| crystal | symmetry | system | method | remark | result |
|---|---|---|---|---|---|
| Zr3InC | C2/m | - | WC | - | density of states within about 0.4 eV of the Fermi level 0.552 states/eV per atom |
| GeSi3C | #166 | neutral antisite Si on the C sublattice (Si(C)), 40-atom cell | r²SCAN+SOC | - | density of states within about 0.4 eV of the Fermi level 0.050 states/eV per atom |
| RuAl6 | #63 | Co replacing Ru (Co(Ru)), 1 in 4 | HISS+SOC | - | density of states within about 0.4 eV of the Fermi level 0.222 states/eV per atom |
| Ta2GaC MAX phase | - | La replacing Ta (La(Ta)), 1 in 16 | PBEsol | - | density of states within about 0.4 eV of the Fermi level 0.370 states/eV per atom |
| SrPtAs | I41md | K substituting for Sr, 1 in 10 | HSE06 | - | density of states within about 0.4 eV of the Fermi level 0.357 states/eV per atom |
| Nb6NiCu | I4/mmm | - | HSE06 | - | density of states within about 0.4 eV of the Fermi level 0.741 states/eV per atom |
| Pt2B | #194 | Ag replacing Pt (Ag(Pt)), 1 in 16 | LDA | - | density of states within about 0.4 eV of the Fermi level 0.457 states/eV per atom |
| Ti2CrPt2CuAl2 | #115 | Zr replacing Ti (Zr(Ti)), 1 in 8 | PBEsol | - | density of states within about 0.4 eV of the Fermi level 0.532 states/eV per atom |
| Ru2NiAgAl6 | #5 | - | vdW-DF | - | density of states within about 0.4 eV of the Fermi level 0.220 states/eV per atom |
| TlTe | #15 | Zn replacing Tl (Zn(Tl)), 1 in 16 | r2SCAN | doubtful | density of states within about 0.4 eV of the Fermi level 0.179 states/eV per atom |
| RuRhGa2 | #123 | neutral antisite Rh on the Ga sublattice (Rh(Ga)), 32-atom cell | PBEsol | - | density of states within about 0.4 eV of the Fermi level 0.512 states/eV per atom |
| MgIrCu2 | #123 | - | r2SCAN | - | density of states within about 0.4 eV of the Fermi level 0.470 states/eV per atom |
| Ti4AlAsN2 | #187 | - | r2SCAN | - | density of states within about 0.4 eV of the Fermi level 0.423 states/eV per atom |
| BaPtZn4 | #51 | neutral vacant Zn site (Va(Zn)) (site 2 of 3), 24-atom cell | HSE06 | - | density of states within about 0.4 eV of the Fermi level 0.402 states/eV per atom |
| Mg2Co2Ge | #12 | - | r2SCAN | - | density of states within about 0.4 eV of the Fermi level 0.554 states/eV per atom; spin polarisation near the Fermi level -0.38 %; largest spin moment on one atom 0.592 μB |
| Sc3PdCu8 | #156 | - | PBEsol | - | density of states within about 0.4 eV of the Fermi level 0.611 states/eV per atom |